First-principles data

[PBE] Ru₂MnV (space group Fm-3m): E_f = -0.14 eV atom⁻¹
[r2SCAN] LaCrOSe2 (space group Pnma): E_f = -2.17 eV atom⁻¹
[r2SCAN] Ga₂CdS₄ (space group P-3m1): E_f = -0.77 eV atom⁻¹
[PBE] β-tridymite-type BeF₂: E_f = -3.25 eV atom⁻¹; vs experimental value: BeF2 (α (hexagonal, α-quartz type)): formation enthalpy = -245.4 kcal/mol, or -3.547 eV/atom (298 K, calorimetry plus transition enthalpy)